Computed values

r2SCAN run on In2Al2PSb3 in Cm, (010) surface, 6.6 Å film finished: electron affinity = 4.6 eV
HSE06 run on In5S7 in C2/m, (110) surface, 7.2 Å film finished: electron affinity = 4.9 eV
HSE06 run on Ba2NiF6, (0001)-oriented film, roughly 9 angstroms thick, using the ordered phase's crystallographic axes finished: electron affinity = 0.5 eV
BEEF-vdW run on monoclinic ordered PtS1.5Se0.5 in P2_1/m, ultrathin sheet, 1-layer finished: electron affinity = 4.7 eV
r2SCAN run on Cs2IrClBr5 in I4mm, (100) surface, 7.4 Å film finished: electron affinity = 5.9 eV
PBEsol run on monoclinic CeY3S6 in P2_1/m, (010) surface, d_slab = 3.9 Å finished: electron affinity = 3.9 eV
HSE06 run on trigonal Rb2MgFeH6 in P-3m1, (11-20) surface, d_slab = 11.9 Å finished: electron affinity = 1.5 eV
PBEsol run on tetragonal In2AlN3 in I-4m2, (100) surface, d_slab = 5.1 Å finished: electron affinity = 4.7 eV
HISS run on CaO4Cl2, neutral V_{O} center in a sheet, 28-atom supercell (remark: doubtful) finished: electron affinity = 0.7 eV
r²SCAN+rVV10 run on monoclinic Rb2ZrCl2I4 in C2/m, (001) surface, d_slab = 12.8 Å finished: electron affinity = 3.5 eV
r2SCAN run on monoclinic CaNb2O6 (calcium metaniobate) in C2/m, (010) surface, d_slab = 3.8 Å finished: electron affinity = 3.6 eV
HSE06 run on monoclinic KAuCl2 in C2/m, (100) surface, d_slab = 4.1 Å finished: electron affinity = 1.8 eV
TASK run on MgZn2S2Te in Imm2, (100) surface, 10.0 Å film finished: electron affinity = 2.4 eV
HSE12 run on tetragonal ordered Mg0.4Zn0.6S0.8Se0.2 in I-4m2, (100) surface, d_slab = 7.8 Å finished: electron affinity = 3.0 eV
SOGGA run on ScAlO3 (scandium aluminate), (010)-oriented film, film thickness ~8 Å, plane indexed on the ordered lattice, Y replacing the outermost Sc atoms finished: electron affinity = 1.5 eV
AM05 run on ZrF4 in Ccce, sheet, 2 layers finished: electron affinity = 4.2 eV